{"formula": "Co1 W1", "sg": "#194", "xc": "DFT-r2SCAN", "mean Bader charge (W) [e]": 0.36, "mean Bader charge (Co) [e]": -0.36}
{"formula": "Ca1 F5 Zn1", "sg": "#15", "xc": "DFT-r2SCAN", "mean Bader charge (Ca) [e]": 1.72, "mean Bader charge (Zn) [e]": 1.76, "mean Bader charge (F) [e]": -0.69}
{"formula": "Ag1 Ga1 La1 Mg1", "sg": "#216", "xc": "DFT-r2SCAN", "mean Bader charge (La) [e]": 1.30, "mean Bader charge (Mg) [e]": 1.44, "mean Bader charge (Ag) [e]": -1.28, "mean Bader charge (Ga) [e]": -1.46}
{"formula": "C10H12N2O6S2", "sg": "#14", "xc": "r2SCAN+rVV10", "mean Bader charge (C) [e]": -0.05, "mean Bader charge (H) [e]": 0.32, "mean Bader charge (O) [e]": -1.41, "mean Bader charge (N) [e]": -0.83, "mean Bader charge (S) [e]": 3.39}
{"formula": "Ba2Au4GeSb3", "sg": "P-4m2", "xc": "r2SCAN+rVV10", "mean Bader charge (Ba) [e]": 1.33, "mean Bader charge (Au) [e]": -0.75, "mean Bader charge (Ge) [e]": 0.07, "mean Bader charge (Sb) [e]": 0.09}
{"formula": "Pt2 Sr1 Zn1", "sg": "#166", "xc": "DFT-r2SCAN", "mean Bader charge (Sr) [e]": 1.38, "mean Bader charge (Pt) [e]": -0.89, "mean Bader charge (Zn) [e]": 0.40}
{"formula": "H2 Na1 P1 Se2", "sg": "#12", "xc": "r2SCAN+rVV10", "mean Bader charge (Na) [e]": 0.85, "mean Bader charge (P) [e]": 1.42, "mean Bader charge (H) [e]": -0.51, "mean Bader charge (Se) [e]": -0.62}
{"formula": "Ba4 Pt3 Zn1", "sg": "#25", "xc": "DFT-r2SCAN", "mean Bader charge (Ba) [e]": 1.18, "mean Bader charge (Pt) [e]": -1.41, "mean Bader charge (Zn) [e]": -0.50}
{"formula": "La4CuMn3O12", "sg": "P-1", "xc": "r2SCAN+U", "mean Bader charge (La) [e]": 2.16, "mean Bader charge (Cu) [e]": 1.20, "mean Bader charge (Mn) [e]": 1.86, "mean Bader charge (O) [e]": -1.28}
{"formula": "Sc2Co3Ge5", "sg": "C2/c", "xc": "DFT-r2SCAN", "mean Bader charge (Sc) [e]": 1.58, "mean Bader charge (Co) [e]": -0.44, "mean Bader charge (Ge) [e]": -0.37}
{"formula": "Ca4GaBi", "sg": "C2/c", "xc": "DFT-r2SCAN", "mean Bader charge (Ca) [e]": 1.21, "mean Bader charge (Ga) [e]": -2.50, "mean Bader charge (Bi) [e]": -2.32}
{"formula": "Ca2 Mg1 Rh1 Sr1", "sg": "#123", "xc": "DFT-r2SCAN", "mean Bader charge (Sr) [e]": 0.99, "mean Bader charge (Ca) [e]": 1.12, "mean Bader charge (Mg) [e]": 0.83, "mean Bader charge (Rh) [e]": -3.82}